Simulation summary

GaAs/Ge(110) heterojunction with Al replacing an interfacial Ge atom, areal density 1.46 × 10¹⁴ cm⁻² by DFT (r2SCAN) -> E(Ge site, interior of Ge) − E(main interface site) 0.21 eV, energy on the substitutional site in the fourth atomic layer of Ge relative to the main interface site 0.21 eV, site energy when replacing a host atom in the second germanium atomic layer, with the main interface site taken as zero 0.22 eV, substitutional impurity energy in the first atomic plane of germanium, referenced to the principal interfacial site 0.00 eV
substitutional La on the Ge or Si site at the SiO<sub>2</sub>/Si<sub>0.75</sub>Ge<sub>0.25</sub>(001) heterointerface, areal density 1.66 × 10¹⁴ cm⁻² by DFT (r2SCAN) (remark: energies inside the insulator are largely the cost of charging the slab; a lone dopant may differ; an idealized interface; this method failed its lab check) -> site energy when replacing germanium in the interior of Si<sub>0.75</sub>Ge<sub>0.25</sub>, with the main interface site taken as zero 1.37 eV, site energy when replacing silicon in the interior of Si<sub>0.75</sub>Ge<sub>0.25</sub>, with the main interface site taken as zero 1.37 eV, relative energy (Ge-site substitution in the 6th Si<sub>0.75</sub>Ge<sub>0.25</sub> atomic layer vs. main interfacial site) 1.37 eV, energy of the impurity replacing Ge in the third atomic layer of Si<sub>0.75</sub>Ge<sub>0.25</sub> with respect to the main interface site 1.08 eV, energy on the Si site in the first atomic layer of Si<sub>0.75</sub>Ge<sub>0.25</sub> relative to the main interface site 0.00 eV, energy of the dopant on an interfacial Si site with respect to the main interface site 0.07 eV
NiSi<sub>2</sub>(111) contact to Si(111) in the type-A epitaxial orientation, with aluminum substituted for silicon at the interface, areal density 1.95 × 10¹⁴ cm⁻² by DFT (r2SCAN) (remark: an idealized interface; this method failed its lab check) -> E(Si site, interior of Si) − E(main interface site) 1.54 eV, relative energy ΔE (Si site, Si atomic layer 6, main interface site = 0) 1.52 eV, E<sub>rel</sub> (substitutional, Si atomic layer 3, main interface site = 0) 1.46 eV, substitutional impurity energy in the first atomic plane of silicon, referenced to the principal interfacial site 1.36 eV, energy on the Si site in the first atomic layer of NiSi<sub>2</sub> relative to the main interface site 0.52 eV, energy of the impurity replacing Si in the third atomic layer of NiSi<sub>2</sub> with respect to the main interface site 0.00 eV
N_Si at the NiSi<sub>2</sub>(110)/Si(110) interface, areal density 1.59 × 10¹⁴ cm⁻² by hybrid DFT (HSE06) (remark: another sort of site lies lower; a lone dopant may differ; an idealized interface; the same calculation in r2SCAN failed its lab check) -> substitutional impurity energy in the first atomic plane of silicon, referenced to the principal interfacial site 0.00 eV, relative energy of the interface interstitial (main interface site as zero) -1.24 eV, site energy when replacing silicon in the interior of NiSi<sub>2</sub>, with the main interface site taken as zero 1.26 eV
Br in an interfacial interstitial site of the Si<sub>0.75</sub>Ge<sub>0.25</sub>/Si(110) heterostructure, areal density 1.19 × 10¹⁴ cm⁻² by DFT (r2SCAN) (remark: another sort of site lies lower; the alloy is an ordered stand-in) -> site energy when replacing silicon in the interior of Si<sub>0.75</sub>Ge<sub>0.25</sub>, with the main interface site taken as zero -0.21 eV, ΔE (interstitial in Si<sub>0.75</sub>Ge<sub>0.25</sub> interior minus main interface site) -0.02 eV
substitutional Sb on the Ge or Si site at the SiO<sub>2</sub>/Si<sub>0.5</sub>Ge<sub>0.5</sub>(001) heterointerface, areal density 1.62 × 10¹⁴ cm⁻² by DFT (r2SCAN) (remark: a nearly equal site gives another shift; energies inside the oxide are probably several eV too high; an idealized interface; this method failed its lab check) -> energy on the Si site in the first atomic layer of Si<sub>0.5</sub>Ge<sub>0.5</sub> relative to the main interface site 2.28 eV, site energy when replacing silicon in the interior of SiO<sub>2</sub>, with the main interface site taken as zero 5.06 eV, site energy when replacing oxygen in the interior of SiO<sub>2</sub>, with the main interface site taken as zero 0.68 eV
CoSi<sub>2</sub>(001)/Si(001) interface, sevenfold-coordinated structure, with Ni substituted for Co, areal density 1.69 × 10¹⁴ cm⁻² by hybrid DFT (HSE06) (remark: the contact is strongly strained; an idealized interface; the same calculation in r2SCAN failed its lab check) -> energy on the Co site in the first atomic layer of CoSi<sub>2</sub> relative to the main interface site 0.00 eV, energy of the impurity replacing Co in the third atomic layer of CoSi<sub>2</sub> with respect to the main interface site 0.20 eV, site energy when replacing cobalt in the interior of CoSi<sub>2</sub>, with the main interface site taken as zero 0.26 eV
N_Si at the NiSi(001)/Si(001) interface, areal density 1.12 × 10¹⁴ cm⁻² by DFT (r2SCAN) (remark: another sort of site lies lower; a nearly equal site gives another shift; the contact is strongly strained; an idealized interface; this method failed its lab check) -> relative energy of the interface interstitial (main interface site as zero) -0.29 eV, site energy when replacing nickel in the interior of NiSi, with the main interface site taken as zero 1.66 eV, site energy when replacing silicon in the interior of NiSi, with the main interface site taken as zero 4.07 eV
Br in an interfacial interstitial site of the GaAs/Ge(110) heterostructure, areal density 1.46 × 10¹⁴ cm⁻² by DFT (r2SCAN) (remark: another sort of site lies lower) -> E(Ge site, interior of Ge) − E(main interface site) 0.28 eV, energy of an interstitial in Ge away from the interface, relative to the main interface site 0.33 eV, substitutional impurity energy in the first atomic plane of germanium, referenced to the principal interfacial site -0.22 eV, relative energy of the interface interstitial (main interface site as zero) 0.00 eV
O as an interstitial at the interface of PtSi(110) on Si0.5Ge0.5(111), 1.25×10¹⁴ per cm² by DFT (r2SCAN) (remark: another sort of site lies lower; an idealized interface; this method failed its lab check) -> ΔE (interstitial in Si<sub>0.5</sub>Ge<sub>0.5</sub> interior minus main interface site) 1.05 eV, relative energy of the interface interstitial (main interface site as zero) 0.00 eV, ΔE (interstitial in PtSi interior minus main interface site) 3.16 eV, site energy when replacing platinum in the interior of PtSi, with the main interface site taken as zero 1.48 eV
N in place of Ge at the interface of NiGe(001) on Ge(001), 1.03×10¹⁴ per cm² by DFT (r2SCAN) (remark: another sort of site lies lower; the contact is strongly strained; an idealized interface; this method failed its lab check) -> energy of the dopant on an interfacial Ni site with respect to the main interface site -0.17 eV, site energy when replacing nickel in the interior of NiGe, with the main interface site taken as zero 0.84 eV, site energy when replacing germanium in the interior of NiGe, with the main interface site taken as zero 2.20 eV
Al-doped CoSi<sub>2</sub>/Si(001) interface, 7-fold model (Al on Si site), areal density 1.69 × 10¹⁴ cm⁻² by DFT (r2SCAN) (remark: another sort of site lies lower; the contact is strongly strained; an idealized interface; this method failed its lab check) -> E(Si site, interior of Si) − E(main interface site) 1.11 eV, ΔE (substituting for Si in Si atomic layer 7, with respect to the main interfacial site) 1.05 eV, E<sub>rel</sub> (substitutional, Si atomic layer 3, main interface site = 0) 0.69 eV, substitutional impurity energy in the first atomic plane of silicon, referenced to the principal interfacial site 0.37 eV, relative energy of the interface interstitial (main interface site as zero) -0.58 eV, energy for Si-site substitution in the second CoSi<sub>2</sub> atomic layer with respect to the main interfacial site 0.00 eV
CoSi<sub>2</sub>(001)/Si(001) interface, sevenfold-coordinated structure, with Ti substituted for Co, areal density 1.69 × 10¹⁴ cm⁻² by hybrid DFT (HSE06) (remark: another sort of site lies lower; the contact is strongly strained; a lone dopant may differ; an idealized interface; the same calculation in r2SCAN failed its lab check) -> relative energy of the interface interstitial (main interface site as zero) -1.59 eV, energy on the Co site in the first atomic layer of CoSi<sub>2</sub> relative to the main interface site 0.00 eV, site energy when replacing cobalt in the interior of CoSi<sub>2</sub>, with the main interface site taken as zero 0.70 eV
Tl replacing Ge or Si at the interface between Si<sub>0.5</sub>Ge<sub>0.5</sub> and the Si(110) substrate, areal density 1.19 × 10¹⁴ cm⁻² by DFT (r2SCAN) (remark: the alloy is an ordered stand-in) -> E(Si site, interior of Si) − E(main interface site) 0.17 eV, substitutional impurity energy in the fifth atomic plane of silicon, referenced to the principal interfacial site 0.17 eV, E<sub>rel</sub> (substitutional, Si atomic layer 3, main interface site = 0) 0.14 eV, substitutional impurity energy in the first atomic plane of silicon, referenced to the principal interfacial site 0.08 eV, energy on the Ge site in the first atomic layer of Si<sub>0.5</sub>Ge<sub>0.5</sub> relative to the main interface site 0.05 eV, energy on the Si site in the first atomic layer of Si<sub>0.5</sub>Ge<sub>0.5</sub> relative to the main interface site 0.03 eV
NiSi(010)/Si(001) contact with S dopant atoms on interfacial Si sites, areal density 1.69 × 10¹⁴ cm⁻² by DFT (r2SCAN) (remark: a nearly equal site gives another shift; an idealized interface; this method failed its lab check) -> E(Si site, interior of Si) − E(main interface site) 1.55 eV, ΔE (substituting for Si in Si atomic layer 7, with respect to the main interfacial site) 1.49 eV, E<sub>rel</sub> (substitutional, Si atomic layer 3, main interface site = 0) 0.74 eV, site energy when replacing a host atom in the second silicon atomic layer, with the main interface site taken as zero 0.00 eV, substitutional impurity energy in the first atomic plane of silicon, referenced to the principal interfacial site 0.12 eV, energy on the Si site in the first atomic layer of NiSi relative to the main interface site 0.04 eV
In<sub>0.5</sub>Ga<sub>0.5</sub>As on InP(001) with Cu incorporated interstitially at the interface, areal density 1.43 × 10¹⁴ cm⁻² by DFT (r2SCAN) -> ΔE (interstitial in InP interior minus main interface site) 0.03 eV, relative energy of the interface interstitial (main interface site as zero) 0.00 eV, ΔE (interstitial in In<sub>0.5</sub>Ga<sub>0.5</sub>As interior minus main interface site) -0.01 eV
NiSi(212)/Si(001) contact with Sb dopant atoms on interfacial Si sites, areal density 1.69 × 10¹⁴ cm⁻² by DFT (r2SCAN) (remark: the contact is strongly strained; a lone dopant may differ; an idealized interface; this method failed its lab check) -> E(Si site, interior of Si) − E(main interface site) 0.94 eV, ΔE (substituting for Si in Si atomic layer 7, with respect to the main interfacial site) 0.81 eV, E<sub>rel</sub> (substitutional, Si atomic layer 3, main interface site = 0) 0.25 eV, site energy when replacing a host atom in the second silicon atomic layer, with the main interface site taken as zero 0.11 eV, substitutional impurity energy in the first atomic plane of silicon, referenced to the principal interfacial site 0.00 eV, site energy when replacing silicon in the interior of NiSi, with the main interface site taken as zero 1.24 eV
Tl substituting for Ge or Si at the interface of Ge grown on Si<sub>0.25</sub>Ge<sub>0.75</sub>(001), areal density 1.59 × 10¹⁴ cm⁻² by DFT (r2SCAN) (remark: the alloy is an ordered stand-in) -> site energy when replacing germanium in the interior of Si<sub>0.25</sub>Ge<sub>0.75</sub>, with the main interface site taken as zero 0.12 eV, site energy when replacing silicon in the interior of Si<sub>0.25</sub>Ge<sub>0.75</sub>, with the main interface site taken as zero 0.10 eV, relative energy (Si-site substitution in the 6th Si<sub>0.25</sub>Ge<sub>0.75</sub> atomic layer vs. main interfacial site) 0.10 eV, energy of the impurity replacing Ge in the third atomic layer of Si<sub>0.25</sub>Ge<sub>0.75</sub> with respect to the main interface site 0.14 eV, energy for Si-site substitution in the second Si<sub>0.25</sub>Ge<sub>0.75</sub> atomic layer with respect to the main interfacial site 0.08 eV, energy on the Ge site in the first atomic layer of Si<sub>0.25</sub>Ge<sub>0.75</sub> relative to the main interface site 0.08 eV
GeO<sub>2</sub>/Ge(001) heterojunction with As replacing an interfacial Ge atom, areal density 1.55 × 10¹⁴ cm⁻² by DFT (r2SCAN) (remark: a nearly equal site gives another shift; energies inside the oxide are probably several eV too high; an idealized interface; this method failed its lab check) -> E(Ge site, interior of Ge) − E(main interface site) 0.07 eV, relative energy ΔE (Ge site, Ge atomic layer 6, main interface site = 0) 0.10 eV, E<sub>rel</sub> (substitutional, Ge atomic layer 3, main interface site = 0) 0.13 eV, site energy when replacing a host atom in the second germanium atomic layer, with the main interface site taken as zero 0.00 eV, substitutional impurity energy in the first atomic plane of germanium, referenced to the principal interfacial site 1.05 eV, site energy when replacing germanium in the interior of GeO<sub>2</sub>, with the main interface site taken as zero 2.22 eV
tellurium replacing germanium or silicon at the interface of Si<sub>0.5</sub>Ge<sub>0.5</sub> grown on (001)-oriented germanium, areal density 1.55 × 10¹⁴ cm⁻² by DFT (r2SCAN) (remark: the alloy is an ordered stand-in) -> E(Ge site, interior of Ge) − E(main interface site) 0.19 eV, E<sub>rel</sub> (substitutional, Ge atomic layer 3, main interface site = 0) 0.16 eV, site energy when replacing a host atom in the second germanium atomic layer, with the main interface site taken as zero 0.12 eV, energy on the Ge site in the first atomic layer of Si<sub>0.5</sub>Ge<sub>0.5</sub> relative to the main interface site 0.00 eV, energy for Ge-site substitution in the second Si<sub>0.5</sub>Ge<sub>0.5</sub> atomic layer with respect to the main interfacial site 0.02 eV, energy for Si-site substitution in the second Si<sub>0.5</sub>Ge<sub>0.5</sub> atomic layer with respect to the main interfacial site 0.14 eV
MoSi<sub>2</sub>(110)/Si(111) contact with As dopant atoms on interfacial Si sites, areal density 1.95 × 10¹⁴ cm⁻² by hybrid DFT (HSE06) (remark: the contact is strongly strained; an idealized interface; the same calculation in r2SCAN failed its lab check) -> E(Si site, interior of Si) − E(main interface site) 0.61 eV, E<sub>rel</sub> (substitutional, Si atomic layer 3, main interface site = 0) 0.49 eV, energy on the Si site in the first atomic layer of MoSi<sub>2</sub> relative to the main interface site 0.00 eV, site energy when replacing silicon in the interior of MoSi<sub>2</sub>, with the main interface site taken as zero 1.14 eV
CoSi<sub>2</sub>(001)/Si(001) interface, sevenfold-coordinated structure, with Y substituted for Co, areal density 1.69 × 10¹⁴ cm⁻² by DFT (r2SCAN) (remark: another sort of site lies lower; the contact is strongly strained; a lone dopant may differ; an idealized interface; this method failed its lab check) -> energy of an interstitial in Si away from the interface, relative to the main interface site 4.89 eV, energy of the dopant on an interfacial Co site with respect to the main interface site 0.00 eV, relative energy of the interface interstitial (main interface site as zero) -0.19 eV, energy on the Co site in the first atomic layer of CoSi<sub>2</sub> relative to the main interface site 1.64 eV, site energy when replacing cobalt in the interior of CoSi<sub>2</sub>, with the main interface site taken as zero 4.44 eV, site energy when replacing silicon in the interior of CoSi<sub>2</sub>, with the main interface site taken as zero 4.04 eV
substitutional Se on the N site at the Pt(001)/GaN(0001) interface, areal density 1.42 × 10¹⁴ cm⁻² by hybrid DFT (HSE06) (remark: a lone dopant may differ; an idealized interface; the same calculation in r2SCAN failed its lab check on Si and Ge) -> site energy when replacing nitrogen in the interior of GaN, with the main interface site taken as zero 2.42 eV, energy with respect to the main interfacial site when substituting for nitrogen in the fourth atomic layer of GaN 1.25 eV, energy for N-site substitution in the second GaN atomic layer with respect to the main interfacial site 0.00 eV
Li as an interstitial at the interface of Ge on Si(110), 1.59×10¹⁴ per cm² by hybrid DFT (HSE06) -> energy of an interstitial in Si away from the interface, relative to the main interface site 0.08 eV, relative energy of the interface interstitial (main interface site as zero) 0.00 eV, energy of an interstitial in Ge away from the interface, relative to the main interface site -0.02 eV
substitutional Si on the Al or Ga site at the AlN/GaN(0001) heterointerface, areal density 2.85 × 10¹⁴ cm⁻² by hybrid DFT (HSE06) -> site energy when replacing gallium in the interior of GaN, with the main interface site taken as zero -0.23 eV, energy of the impurity replacing Ga in the third atomic layer of GaN with respect to the main interface site 0.00 eV, energy on the Ga site in the first atomic layer of GaN relative to the main interface site 0.12 eV, site energy when replacing aluminum in the interior of AlN, with the main interface site taken as zero 0.43 eV
substitutional Sn on the Al or Ga site at the Al<sub>0.5</sub>Ga<sub>0.5</sub>As/GaAs(001) heterointerface, areal density 1.56 × 10¹⁴ cm⁻² by DFT (r2SCAN) -> site energy when replacing aluminum in the interior of Al<sub>0.5</sub>Ga<sub>0.5</sub>As, with the main interface site taken as zero 0.08 eV, site energy when replacing gallium in the interior of Al<sub>0.5</sub>Ga<sub>0.5</sub>As, with the main interface site taken as zero -0.03 eV
F in an interstitial site at the interface between TiGe<sub>2</sub>(010) and the Ge(001) substrate, areal density 1.24 × 10¹⁴ cm⁻² by hybrid DFT (HSE06) (remark: another sort of site lies lower; the contact is strongly strained; an idealized interface; the same calculation in r2SCAN failed its lab check) -> energy of an interstitial in Ge away from the interface, relative to the main interface site 1.61 eV, relative energy of the interface interstitial (main interface site as zero) -0.01 eV, energy on the Ge site in the first atomic layer of TiGe<sub>2</sub> relative to the main interface site -0.56 eV, ΔE (interstitial in TiGe<sub>2</sub> interior minus main interface site) 1.59 eV
Mo_Ni at the B-type NiSi<sub>2</sub>(111)/Si(111) interface, areal density 1.95 × 10¹⁴ cm⁻² by DFT (r2SCAN) (remark: another sort of site lies lower; a nearly equal site gives another shift; a lone dopant may differ; an idealized interface; this method failed its lab check) -> energy of an interstitial in Si away from the interface, relative to the main interface site 1.01 eV, energy for Ni-site substitution in the second NiSi<sub>2</sub> atomic layer with respect to the main interfacial site 0.00 eV, energy of the impurity replacing Si in the third atomic layer of NiSi<sub>2</sub> with respect to the main interface site -0.84 eV, relative energy of the interface interstitial (main interface site as zero) -0.83 eV, ΔE (interstitial in NiSi<sub>2</sub> interior minus main interface site) -1.07 eV, site energy when replacing nickel in the interior of NiSi<sub>2</sub>, with the main interface site taken as zero -0.54 eV
IrSi(001)/Si(111) contact with Al dopant atoms on interfacial Si sites, areal density 1.3 × 10¹⁴ cm⁻² by DFT (r2SCAN) (remark: another sort of site lies lower; the contact is strongly strained; an idealized interface; this method failed its lab check) -> energy with respect to the main interfacial site when substituting for silicon in the fourth atomic layer of IrSi 0.00 eV, site energy when replacing iridium in the interior of IrSi, with the main interface site taken as zero -0.40 eV, site energy when replacing silicon in the interior of IrSi, with the main interface site taken as zero 0.40 eV
SiO<sub>2</sub>/Si(001) rough interface with Ge substituted for Si, areal density 1.69 × 10¹⁴ cm⁻² by DFT (r2SCAN) (remark: energies inside the oxide are probably several eV too high; an idealized interface; this method failed its lab check) -> E(Si site, interior of Si) − E(main interface site) 0.07 eV, relative energy ΔE (Si site, Si atomic layer 6, main interface site = 0) 0.07 eV, E<sub>rel</sub> (substitutional, Si atomic layer 3, main interface site = 0) 0.00 eV, substitutional impurity energy in the first atomic plane of silicon, referenced to the principal interfacial site 0.73 eV, site energy when replacing a host atom in the second silicon atomic layer, with the main interface site taken as zero 0.00 eV, site energy when replacing silicon in the interior of SiO<sub>2</sub>, with the main interface site taken as zero 3.97 eV
NiGe(010)/Ge(001) contact with S dopant atoms on interfacial Ge sites, areal density 1.55 × 10¹⁴ cm⁻² by DFT (r2SCAN) (remark: an idealized interface; this method failed its lab check) -> E(Ge site, interior of Ge) − E(main interface site) 1.86 eV, ΔE (substituting for Ge in Ge atomic layer 7, with respect to the main interfacial site) 1.75 eV, E<sub>rel</sub> (substitutional, Ge atomic layer 3, main interface site = 0) 1.14 eV, site energy when replacing a host atom in the second germanium atomic layer, with the main interface site taken as zero 0.50 eV, substitutional impurity energy in the first atomic plane of germanium, referenced to the principal interfacial site 0.53 eV, energy on the Ge site in the first atomic layer of NiGe relative to the main interface site 0.00 eV
substitutional Al at the SiO<sub>2</sub>/Si(001) interface, Si site, dimer model, areal density 1.69 × 10¹⁴ cm⁻² by hybrid DFT (HSE06) (remark: energies inside the insulator are largely the cost of charging the slab; an idealized interface; this method failed its lab check) -> E(Si site, interior of Si) − E(main interface site) 1.00 eV, substitutional impurity energy in the first atomic plane of silicon, referenced to the principal interfacial site 0.00 eV